Calculated properties

Within TM, Ti5S4Se6 (C2/m) (C2/m order with 53% unlike pairs) (remark: doubtful: it includes the strain energy of another functional's geometry) is found to have a formation energy of -1.3 eV per atom.